| formula | symmetry | case | functional | remark | surface energy γ [J m⁻²] |
|---|---|---|---|---|---|
| InBSb2 | P3m1 | (11-20) surface, 4.0 Å film | r2SCAN+D3(BJ) | doubtful: it includes the strain energy of another functional's geometry | 0.3 |